DFT results

monoclinic SiGe<sub>3</sub> (space group No. 8) was studied in r2SCAN, where its energy of mixing from Si and Ge in the C2/m structure equals 1.515 meV/atom.